Simulation summary

Crystal & Space group & Case & Functional & Remark & Result \\
\hline
single indium atom substituted into the copper lattice 3.7 Å beneath the (110) face & - & - & rev-vdW-DF2 & - & h_In above the clean-surface top atomic plane -3.65 Å; deviation of the indium atom from the regular lattice position 0.09 Å; distance between In and the closest Cu atom 2.61 Å; Bader charge on In 0.37 e; maximum displacement of the host atoms 0.20 Å \\
Si–O bond cleavage in SiH(OSiH$_3$)$_2$–OSiH$_3$ (HSQ cluster model) by HF$_2$⁻ in aqueous solution & - & 3 further explicit waters, etchant at 1 mol/L & PBE0-D3(BJ)/SMD//B3LYP-D4 & this method missed its lab check & Gibbs energy change ΔG for forming the prereaction complex from the separated reactants at 25 °C 41.6 kJ mol⁻¹; ΔG of the product complex vs. separated reactants (25 °C) 23.3 kJ mol⁻¹ \\
the aqueous equilibrium [In(H2O)6]³⁺ + C2H2N3⁻ ⇌ [In(C2H3N3)(OH)(H2O)4]²⁺ + H2O & - & ligand, in any protonation state: 1,2,4-triazole & PBE0-D3(BJ)/SMD//B3LYP-D4 with no outer waters & the same calculation in ωB97M-V/SMD missed its lab check; the method's mean absolute error on like measurements is 8.8 log units & decadic logarithm of the complexation constant at 25 °C 17.6 \\
amorphous indium gallium zinc oxide (In:Ga:Zn = 1:3:6 in atomic ratio) with interstitial hydrogen & - & charge -1, hydroxyl O bonded to Zn at 2.02 and 2.08 Å and In at 2.41 Å, next O at 2.18 Å from H & DFT (r2SCAN) & a learned potential made the glass; this method's wavenumbers just missed their lab check & harmonic O–H stretch wavenumber 3554 cm^-1; O–H bond length 0.976 Å; Bader charge of H 0.58 e \\
gaseous Ni(CO)(CNMe) & - & name: carbonyl(methyl isocyanide)nickel & B2GP-PLYP-D3(BJ)//ωB97X-D3(BJ) & not checked against measurements; spin-contaminated & electron affinity E(optimized neutral) − E(optimized anion) -0.21 eV; anion VDE 0.34 eV \\
a-Si$_3$N$_4$ (NH$_2$ areal density = 4.3 nm⁻², NH areal density = 4.3 nm⁻²) & - & etch step (*N)SiF3 + HF(g) + NH3(g) → *NH + NH3(g) + SiF4(g) (HF breaking the last Si-N back bond, with NH3 as the proton's relay; once the site has reacted with 2 HF; the site also has a dative bond to *NH2), attack on the 1.73 Å bond of Si, initially 1.61, 1.61 and 1.63 Å from its three F neighbours and 1.73 and 2.15 Å from its two N neighbours, 1.16 nm² slab cell & rev-vdW-DF2//r²SCAN+rVV10 & not checked against measurements; one patch of a glass that a learned potential made; one site of one small amorphous model; the surface is metastable, as it has a lower form & energy of co-adsorption of both molecules prior to reaction (exothermic negative) -1.33 eV \\
gas-phase dissociative electron attachment e⁻ + AlCl(SMe) → AlCl⁻ + SMe & - & - & B2GP-PLYP-D3(BJ)//ωB97X-D3(BJ) & not checked against measurements & thermochemical threshold at 0 K 1.70 eV \\
the gas-phase reaction Bi(vinyl)Cl2 → BiCl2 + vinyl & - & - & PBE0-D3(BJ) & - & reactant Bi-C distance to the leaving group 2.219 Å; total Mayer-Wiberg bond order to the leaving ligand 0.91; relaxed force constant of the bond that breaks 194 N/m; atoms-in-molecules (AIM) charge on the leaving ligand in the reactant -0.29 e; electronic dissociation energy to frozen fragments 270 kJ mol⁻¹ \\
OH-terminated amorphous Al$_2$O$_3$ (7.2 OH nm⁻²) & - & reaction [C6H5N]H* + Ru(EtCp)2 → [C6H5N]Ru(EtCp)* + EtCpH (Ru(EtCp)2 = bis(ethylcyclopentadienyl)ruthenium) at a full inhibitor layer of aniline (bound by aniline + OH* → C6H6N* + H2O; 4.5 per nm²), less one molecule per cell,, cell footprint 1.11 nm² & HSE06-D3(BJ)//r²SCAN+rVV10 & not checked against measurements; a higher saddle may lie on the way; one patch of a glass that a learned potential made; the slab has a lower form & TS energy relative to separated reactants 3.41 eV \\
Ru(acac)(CO)$_2$ adsorbed on the Ru(0001) surface & - & acac: acetylacetonate & rev-vdW-DF2 & - & shortest Ru(adsorbate)–Ru(surface) bond length 2.49 Å; smallest bond length between C of the adsorbate and Ru of the surface 2.02 Å; smallest bond length between O of the adsorbate and Ru of the surface 2.05 Å; longest intra-adsorbate C-C bond length 1.52 Å; largest Ru-O bond length inside the adsorbate 2.14 Å; largest C-O bond length inside the adsorbate 1.43 Å \\
the gas-phase reaction W(OEt)5 → WH(OEt)4 + MeCHO & - & - & PBE0-D3(BJ) & not checked against measurements; the saddle lies below the separated products & enthalpy of activation, ΔH‡, at T = 298 K for one step 166.4 kJ mol⁻¹; entropy of activation at 298 K and 1 bar (one step) -8 J/(mol K) \\
amorphous SiO2 of ordinary density, built by bond switching & - & reaction Si-O + H2O → Si-OH + H-O of one molecule with one Si-O bond, at one 1.61 Å bond picked as typical, with the attacked Si bonded to 4 O, and the leaving O to 2 Si at an angle of 166° to the bond & r²SCAN+rVV10 & not checked against measurements; the glass is a bond-switching model & energy of the pre-reaction complex relative to the gas-phase molecule and the bare glass -0.41 eV \\
4H-SiC(0001), with one H on each top Si atom & - & Mo atom (in ClMoO2; bonded to 2 O and Cl, and to Si of the surface) of the adsorbed product of the step Si-H* + MoO2Cl2 → Si-MoO2Cl* + HCl, coverage 1.02 per nm² & r²SCAN ΔSCF on r²SCAN+rVV10 geometries & its lab check passed, but had no case like this; its calibration, in a metal, may not carry over; the product may have lower forms; less sure, as electrons probably drifted into a level that the hole pulls down; less sure for a transition metal in a compound & Mo 3d5/2 core-electron binding energy (CEBE) from the adsorbate-free substrate's vacuum level on a scale anchored to one measured line 236.60 eV \\
gas-phase dissociation ScEtCl2 → ScCl2 + C2H5 & - & - & B2GP-PLYP-D3(BJ)//ωB97X-D3(BJ) & not checked against measurements & 0 K bond dissociation energy 3.01 eV \\
an isolated pair of neutral Mn and W atoms & - & lowest electronic state found, head-on collision, by centre-of-mass energy & scalar-relativistic CCSD(T) & not checked against measurements; lacks spin-orbit coupling, which matters here; less sure, as one determinant describes the pair poorly & minimum internuclear distance at a collision energy of 3 eV 1.583 Å; minimum internuclear distance at a collision energy of 10 eV 1.416 Å \\
InGaZnO$_4$ (amorphous, low density, 4.75 g/cm³) & - & In atom (with a share of the trapped electrons; neighbours O at 2.17 and 2.26 Å; nearest metal Zn at 3.33 Å; 3.12 Å from the defect) at interstitial H (charge -1; as a hydroxyl; nearest metals Ga at 2.5 Å, Zn at 2.7 Å, In at 2.8 Å, In at 3.1 Å and In at 3.1 Å) & DFT (r2SCAN) & a learned potential made the glass; metals trap two of the electrons, and in HSE06 such forms are almost never as stable as charge +1; includes a lasting rearrangement of the glass & excess s-electron population in the atomic sphere over that of the same atom in the absence of the defect 0.37 \\
hexagonal Ti (titanium) & P6$_3$/mmc, no. 194 & [10$\bar{1}$0] tensile deformation with full transverse and shear relaxation & DFT (r2SCAN) & in r2SCAN the structure is unstable, or nearly so, even before it's strained; run without spin, though a magnetic state lies lower at the highest stress; sensitive to the electronic smearing & true stress in tension at 15% strain 11.4 GPa; true stress in tension at 17.5% strain 12.0 GPa; true stress in tension at 20% strain 12.4 GPa; true stress in tension at 22.5% strain 12.1 GPa; true stress in tension at 25% strain 11.5 GPa \\
ZrSiO4 & I41/amd & vacancy of O next to a vacancy of Si, in its lowest form at each charge & hybrid DFT (HSE06) & the supercell may bias an open shell's anisotropy; not checked against measurements & CTL (-2/-3) referenced to the valence band edge, cell volume changed hydrostatically by -1.5% 5.856 eV; CTL (-2/-3) referenced to the valence band edge, cell volume changed hydrostatically by +1.5% 5.745 eV; thermodynamic transition level ε(-2/-3) relative to the valence band maximum under -2% biaxial strain in the (001) plane 5.803 eV; thermodynamic transition level ε(-2/-3) relative to the valence band maximum under +2% biaxial strain in the (001) plane 5.806 eV; ε(-2/-3) − E$_{VBM}$ for the lowest-energy orientation under [100] uniaxial stress at -1% strain 5.835 eV; ε(-2/-3) − E$_{VBM}$ for the lowest-energy orientation under [100] uniaxial stress at +1% strain 5.836 eV \\
N at the Σ5 (001) twist grain boundary in fcc Rh & - & one solute atom per 0.72 nm² & RPBE & only its sign in r2SCAN was checked against measurements & Rice-Wang change in work of separation per solute atom, solute at its most stable site on either fracture surface (negative if embrittling) -1.45 eV \\
wurtzite gallium nitride & P6$_3$mc, no. 186 & Pd$_{\mathrm{Ga}}$ & r²SCAN with HSE06 band edges & less sure for a partly filled d or f shell; a charge may not be stable; the host's gap may be too narrow & double acceptor level (-2/-1) above E$_v$ 3.08 eV; double acceptor level (-2/-1) below E$_c$ 0.14 eV \\
F adatom on freestanding monolayer 1T-PtS$_2$ & - & - & rev-vdW-DF2 & not checked against measurements & formation energy of the neutral defect relative to gas-phase F$_2$ -0.94 eV \\
the gas-phase silylation Pt(CH3)2(cod) + Si2H6 → Pt(SiH3)(CH3)(cod) + SiH3CH3 & - & cod: 1,5-cyclooctadiene & PBE0-D3(BJ)//ωB97X-D3(BJ) & not checked against measurements & singlet TS enthalpy at 298 K with respect to the isolated reactants (step 2 of 2) 18.6 kJ mol⁻¹ \\
B2 YCu & - & relaxed using the r2SCAN functional & LAK & - & ρ₀λ product (constant mean free path approximation) 11.2 ×10⁻¹⁶ Ω m² \\
the aqueous equilibrium [Cu(H2O)4]⁺ + C7H5N2⁻ ⇌ [Cu(C7H6N2)(OH)] + 3 H2O & - & ligand, in any protonation state: benzimidazole & r²SCAN-D4/SMD//B3LYP-D4 with 12 explicit outer waters & the same calculation in ωB97M-V/SMD missed its lab check; the method's mean absolute error on like measurements is 1.9 log units & decadic logarithm of the complexation constant at 25 °C 10.6 \\